{"formula": "Cd4Mg2S3Se3", "sg": "P-3m1", "case": "neutral Se vacancy (site 2 of 2), 36-atom cell", "xc": "PBE", "average outward relaxation of the first-neighbor shell around the defect [angstrom]": 0.028, "maximum atomic displacement in the host lattice [angstrom]": 0.035}
{"formula": "alpha-WSi2", "case": "neutral vacancy on the Si sublattice, 27 atoms/cell", "xc": "PBEsol", "average outward relaxation of the first-neighbor shell around the defect [angstrom]": -0.015, "maximum atomic displacement in the host lattice [angstrom]": 0.136}
{"formula": "ordered Hf0.5Ti0.5S1.5Se0.5", "sg": "P3m1", "case": "neutral vacancy on the S sublattice (site 2 of 3), 24 atoms/cell", "xc": "PBE+D3(BJ)", "average outward relaxation of the first-neighbor shell around the defect [angstrom]": 0.036, "maximum atomic displacement in the host lattice [angstrom]": 0.038}
{"formula": "ordered Zr0.25Ti0.75Si2", "sg": "Amm2", "case": "neutral vacancy on the Ti sublattice (site 2 of 2), 36 atoms/cell", "xc": "r2SCAN", "average outward relaxation of the first-neighbor shell around the defect [angstrom]": -0.089, "maximum atomic displacement in the host lattice [angstrom]": 0.152}
{"formula": "AuPd2", "sg": "Immm", "case": "neutral Pd-on-Au antisite defect, 27 atoms/cell", "xc": "PBEsol", "average outward relaxation of the first-neighbor shell around the defect [angstrom]": -0.013, "maximum atomic displacement in the host lattice [angstrom]": 0.015}
{"formula": "GeSb2Se2Te2", "sg": "R3m", "case": "neutral vacancy on the Sb sublattice (next to 3 Se and 3 Te), 28 atoms/cell", "xc": "rev-vdW-DF2", "average outward relaxation of the first-neighbor shell around the defect [angstrom]": -0.027, "maximum atomic displacement in the host lattice [angstrom]": 0.288}
{"formula": "TaHfS3Se", "sg": "P3m1", "case": "neutral vacancy on the S sublattice (site 1 of 3), 24 atoms/cell", "xc": "PBE+D3(BJ)", "average outward relaxation of the first-neighbor shell around the defect [angstrom]": -0.052, "maximum atomic displacement in the host lattice [angstrom]": 0.079}
{"formula": "TaAlO4", "sg": "P2/c", "case": "neutral vacancy on the Ta sublattice, 24 atoms/cell", "xc": "PBEsol", "average outward relaxation of the first-neighbor shell around the defect [angstrom]": 0.142, "maximum atomic displacement in the host lattice [angstrom]": 0.312}
{"formula": "In2Pd3PCl", "sg": "R3m", "case": "neutral vacancy on the Cl sublattice, 28 atoms/cell", "xc": "PBEsol", "average outward relaxation of the first-neighbor shell around the defect [angstrom]": -0.079, "maximum atomic displacement in the host lattice [angstrom]": 0.127}
{"formula": "Zn2MgO3", "sg": "P21", "case": "neutral vacancy on the Zn sublattice (site 2 of 2), 24 atoms/cell", "xc": "PBE", "average outward relaxation of the first-neighbor shell around the defect [angstrom]": 0.180, "maximum atomic displacement in the host lattice [angstrom]": 0.211}
{"formula": "VTa2C3", "sg": "P-3m1", "case": "neutral vacancy on the Ta sublattice, 24 atoms/cell", "xc": "r2SCAN", "average outward relaxation of the first-neighbor shell around the defect [angstrom]": 0.030, "maximum atomic displacement in the host lattice [angstrom]": 0.147}
{"formula": "Al2NiCo", "sg": "Imm2", "case": "neutral vacancy on the Co sublattice (site 3 of 3), 24 atoms/cell", "xc": "PBE", "average outward relaxation of the first-neighbor shell around the defect [angstrom]": -0.050, "maximum atomic displacement in the host lattice [angstrom]": 0.072}
{"formula": "NbTaO5", "sg": "P21/m", "case": "neutral vacancy on the O sublattice (site 3 of 4), 28 atoms/cell", "xc": "PBE", "average outward relaxation of the first-neighbor shell around the defect [angstrom]": -0.006, "maximum atomic displacement in the host lattice [angstrom]": 0.426}
{"formula": "AlGaO3", "sg": "R32", "case": "neutral vacancy on the O sublattice (site 2 of 2), 40 atoms/cell", "xc": "r2SCAN", "average outward relaxation of the first-neighbor shell around the defect [angstrom]": -0.023, "maximum atomic displacement in the host lattice [angstrom]": 0.124}
{"formula": "CuW2Ti2", "sg": "Cm", "case": "neutral vacancy on the W sublattice (site 2 of 2), 25 atoms/cell", "xc": "PBEsol", "average outward relaxation of the first-neighbor shell around the defect [angstrom]": -0.049, "maximum atomic displacement in the host lattice [angstrom]": 0.194}
{"formula": "θ-Al2O3", "case": "neutral vacancy on the O sublattice (site 3 of 3), 30 atoms/cell", "xc": "PBEsol", "average outward relaxation of the first-neighbor shell around the defect [angstrom]": -0.030, "maximum atomic displacement in the host lattice [angstrom]": 0.203}